Calculated properties

Formula & Symmetry & System & Functional & Remark & Defect formation energy [eV] \\
\hline
VW4O12 & I4/mmm & neutral V-on-W antisite, 34-atom cell, from the pure elements & GGA-PBEsol & - & -0.86 \\
ordered Sc$_{2}$S$_{0.5}$Se$_{2.5}$ & C2/m & neutral S-on-Se antisite (S$_\text{Se}$) (site 1 of 3), 30-atom cell, from the pure elements & r²SCAN & - & -0.34 \\
HfPt3S2Se6 & Cm & neutral Se vacancy (site 4 of 6), 24-atom cell, from the pure elements & rVV10 & doubtful: it relaxed to a cell whose proportions differ from the given one's by over 8% & 1.80 \\
Ag$_{4}$BiSb & F-43m & neutral Bi-on-Sb antisite (Bi$_\text{Sb}$), 48-atom cell, from the pure elements & MACE-MPA-0 (machine-learned potential) & - & -0.30 \\
Ca$_{5}$TaN$_{4}$F$_{2}$ & Amm2 & neutral vacancy on the N sublattice (V$_\text{N}$) (4-fold site), 36-atom cell, from the pure elements & r2SCAN+SOC & doubtful: it includes the strain energy of another functional's geometry & 3.33 \\
Cs3MnH5 & I4/mcm & neutral H interstitial, 36-atom cell, from the pure elements & r²SCAN & - & 0.17 \\
Ba$_{3}$ScTa$_{2}$O$_{9}$ & P-3m1 & neutral Ba-on-Ta antisite (Ba$_\text{Ta}$), 30-atom cell, from the pure elements & WC & doubtful: it includes the strain energy of another functional's geometry & 5.25 \\
TiV$_{2}$Cr & P4/mmm & neutral Cr-on-Ti antisite (Cr$_\text{Ti}$), 32-atom cell, from the pure elements & GGA-PBEsol & - & 0.05 \\
Mg$_{2}$LaNi$_{9}$ & R-3m & neutral vacancy on the Ni sublattice (V$_\text{Ni}$) (site 2 of 3), 36-atom cell, from the pure elements & r²SCAN & - & 0.43 \\
Ca$_{2}$Pt$_{3}$Zn & R-3m & neutral vacancy on the Pt sublattice (V$_\text{Pt}$), 24-atom cell, from the pure elements & r²SCAN & - & 2.59 \\
BaPbCl$_{4}$ & P4/mmm & neutral vacancy on the Pb sublattice (V$_\text{Pb}$), 24-atom cell, from the pure elements & HSE & doubtful: it includes the strain energy of another functional's geometry & 6.60 \\
ScAgCuAl & F-43m & neutral Ag-on-Al antisite (Ag$_\text{Al}$), 32-atom cell, from the pure elements & AM05 & doubtful: it includes the strain energy of another functional's geometry & 0.83 \\
Cd$_{2}$Zn$_{4}$S$_{3}$Te$_{3}$ & P3m1 & neutral vacancy on the Te sublattice (V$_\text{Te}$) (site 3 of 3), 48-atom cell, from the pure elements & HSE & doubtful: it includes the strain energy of another functional's geometry & 3.40 \\
Ba$_{2}$Au$_{5}$Ge$_{3}$ & P-4m2 & neutral interstitial Ar (Ar$_\text{i}$), 30-atom cell, from the pure elements & r2SCAN+SOC & doubtful: it includes the strain energy of another functional's geometry & 3.60 \\
ScHf6N8 & Fm-3m & neutral N vacancy (5-fold site), 60-atom cell, from the pure elements & WC & doubtful: it includes the strain energy of another functional's geometry & 3.90 \\
Ta$_{2}$NbRu & Fm-3m & neutral vacancy on the Ta sublattice (V$_\text{Ta}$), 32-atom cell, from the pure elements & LDA & doubtful: it includes the strain energy of another functional's geometry & 4.45 \\
Ca$_{2}$Cu$_{3}$AlGe$_{4}$ & P-4m2 & neutral vacancy on the Ca sublattice (V$_\text{Ca}$), 30-atom cell, from the pure elements & HSE & doubtful: it includes the strain energy of another functional's geometry & 3.37 \\
PbCd$_{3}$S$_{3}$Se & Cm & neutral vacancy on the Se sublattice (V$_\text{Se}$) (site 2 of 2), 32-atom cell, from the pure elements & HSE & doubtful: it includes the strain energy of another functional's geometry & 2.13 \\
TiPd$_{5}$Si & P4/mmm & neutral Pd-on-Si antisite (Pd$_\text{Si}$), 28-atom cell, from the pure elements & HSE & doubtful: it includes the strain energy of another functional's geometry & 3.09 \\
Cs$_{2}$K$_{2}$HgAs$_{2}$ & R-3m & neutral Cs-on-K antisite (Cs$_\text{K}$), 28-atom cell, from the pure elements & BLYP & doubtful: it includes the strain energy of another functional's geometry & 0.06 \\
Mg$_{2}$Ga$_{5}$ & I4/mmm & neutral vacancy on the Ga sublattice (V$_\text{Ga}$) (8-fold site), 28-atom cell, Mg-rich & r2SCAN+SOC & doubtful: it includes the strain energy of another functional's geometry & 1.06 \\
TiTa$_{3}$Mo$_{4}$ & P4/mmm & neutral Mo-on-Ti antisite (Mo$_\text{Ti}$), 32-atom cell, from the pure elements & r2SCAN+SOC & doubtful: it includes the strain energy of another functional's geometry & -0.30 \\
Ba3Ir4In4 & I-42m & neutral Ir vacancy, 33-atom cell, from the pure elements & PET-OMAD-S (machine-learned potential) & - & 0.84 \\
ScInW$_{2}$O$_{8}$ & P-3m1 & neutral vacancy on the W sublattice (V$_\text{W}$), 36-atom cell, from the pure elements & GGA-PBEsol & - & 3.33 \\
La$_{2}$AgSi$_{3}$ & P-6m2 & neutral interstitial O (O$_\text{i}$), 24-atom cell, from the pure elements & MACE-MPA-0 (machine-learned potential) & - & -3.97 \\
Ag$_{4}$CuIn & P4/mmm & neutral vacancy on the Cu sublattice (V$_\text{Cu}$), 24-atom cell, from the pure elements & HSE & doubtful: it includes the strain energy of another functional's geometry & 0.47 \\
ordered In$_{0.75}$Ga$_{0.25}$Se$_{0.25}$S$_{0.75}$ & Pm & neutral vacancy on the In sublattice (V$_\text{In}$) (next to 1 In, 2 S and 1 Se), 32-atom cell, from the pure elements & MACE-MPA-0 (machine-learned potential) & doubtful: it relaxed to a cell whose proportions differ from the given one's by over 8% & 2.55 \\
Sc$_{5}$AsSe$_{4}$ & Immm & neutral As-on-Se antisite (As$_\text{Se}$) (site 1 of 2), 30-atom cell, from the pure elements & N12 & doubtful: it includes the strain energy of another functional's geometry & 0.23 \\
Ca$_{2}$Ni$_{2}$GaC & Immm & neutral Ga-on-Ca antisite (Ga$_\text{Ca}$), 24-atom cell, from the pure elements & r2SCAN+rVV10 & - & 2.08 \\
Ti$_{2}$HfNb$_{2}$C$_{5}$ & R3m & neutral vacancy on the Hf sublattice (V$_\text{Hf}$), 40-atom cell, from the pure elements & OFR2 & doubtful: it includes the strain energy of another functional's geometry & 7.56 \\
HfTaSe & P4/nmm & neutral vacancy on the Hf sublattice (V$_\text{Hf}$), 24-atom cell, from the pure elements & SevenNet-0 (machine-learned potential) & doubtful: it includes the strain energy of another functional's geometry & 1.75 \\
La$_{3}$FeGa$_{3}$Ge$_{2}$ & P31m & neutral interstitial H (H$_\text{i}$), 27-atom cell, from the pure elements & r2SCAN+rVV10 & doubtful: it includes the strain energy of another functional's geometry & -1.04 \\